YTi3O6 (space group P-1, no. 2) by r²SCAN -> B0 147 GPa
Cs2CuMnSe2S2 (space group Fdd2, no. 43) by r²SCAN (remark: the magnetic order is undecided) -> magnetization M 0.2 μB/atom